compound; space group; case; theory; remark; surface energy [J/m²]
Co3Ga2Al2(0001); R-3m; film thickness 12.8 Å; LDA; doubtful: it includes the strain energy of another functional's geometry; 1.7
MgAg2GeO4; I-4; (100) surface, 12.5 Å film; r²SCAN; -; 1.0
Y3ScAg2(110); P4/mmm; film thickness 10.1 Å; r²SCAN+SOC; doubtful: it includes the strain energy of another functional's geometry; 1.0
Ni4Si(110); I4/m; film thickness 3.8 Å; HSEsol; doubtful: it includes the strain energy of another functional's geometry; 2.7
La3Y2(0001); R-3m; film thickness 14.6 Å; HSE; doubtful: it includes the strain energy of another functional's geometry; 0.7
BiBO3 (bismuth orthoborate); P21/c; (100)-oriented surface, film thickness 12.4 Å; GGA-PBEsol; -; 0.2
PbO2; C2/m; (100) surface, 7.8 Å film; HISS; doubtful: it includes the strain energy of another functional's geometry; 0.8
Cu3In(100); I4/mmm; film thickness 7.6 Å; PET-OMat-S (machine-learned potential); -; 1.2
Cu2Al3(11-20); P-3m1; film thickness 6.1 Å; CHGNet 0.3.0 (machine-learned potential); -; 0.7
BaS2 (barium disulfide); C2/c; (010)-oriented surface, film thickness 9.4 Å; rev-vdW-DF2; doubtful: it includes the strain energy of another functional's geometry; 0.8
MgHfAs2(11-20); R-3m; film thickness 9.5 Å; SevenNet-l3i5 (machine-learned potential); -; 0.9
Y2RhAl4Ge2(100); I4/mmm; film thickness 4.2 Å; HSE; doubtful: it includes the strain energy of another functional's geometry; 1.4
Fe4CoPt2Ni(110); P4mm; film thickness 3.8 Å; MACE-MPA-0 (machine-learned potential); -; 2.0
ordered Cd0.5Hg0.5Se(010); Cm; film thickness 6.5 Å; rev-vdW-DF2; doubtful: it includes the strain energy of another functional's geometry; 0.4
SrMgAu(010); Pnma; film thickness 4.5 Å; BEEF-vdW; doubtful: it includes the strain energy of another functional's geometry; 0.6
NiAgCu2(11-20); R3m; film thickness 7.9 Å; HISS; doubtful: it includes the strain energy of another functional's geometry; 0.8